Crystal; System; Method; Remark; Shortest edge of the pseudocubic cell [Å]; Middle edge of the pseudocubic cell [Å]; Longest edge of the pseudocubic cell [Å]
Ge-doped tetragonal ZrO2 (P42/nmc) with 6.25% of the cation sites substituted; Zr30Ge2O64 SQS supercell, one configuration, matched to the polar phase's (111) plane at -3% biaxial strain, own lowest-energy orientation; LDA; "not checked against measurements; the tetragonal cell is distorted, and is tetragonal only on average"; 5.005; 5.015; 5.160
P42/nmc-phase Hf0.5Zr0.5O2 whose cation sites are 3.12% Ba and whose O sites are 1.56% vacant, the vacancies compensating the dopant; Zr16Hf15BaO63 SQS supercell, one configuration, matched to the polar phase's (001) plane at -3% biaxial strain, own lowest-energy orientation; r2SCAN; "not checked against measurements; the tetragonal cell is distorted, and is tetragonal only on average"; 4.903; 5.130; 5.305
Ti-doped m-ZrO2 (P21/c), 12.5 cat% Ti; Zr28Ti4O64 SQS supercell, one configuration, matched to the polar phase's (001) plane at +2% biaxial strain, own lowest-energy orientation; PBEsol; not checked against measurements; 5.105; 5.107; 5.346
antipolar o-ZrO2 (Pbca) containing 6.25% Ga and 6.25% Sc on a cation basis plus compensating V_O on 3.12% of the O sublattice; zero pressure, one Zr28Ga2Sc2O62 SQS; r2SCAN+rVV10; not checked against measurements; 5.040; 5.075; 5.212